Calculated properties

PBEsol predicts that TiWCuNi (F-43m, cubic) (remark: doubtful: the cell is unstable against strain in DFT) has an elastic stiffness coefficient c11 of 194.0 GPa, an elastic stiffness coefficient c12 of 222.0 GPa and an elastic stiffness coefficient c44 of 54.43 GPa.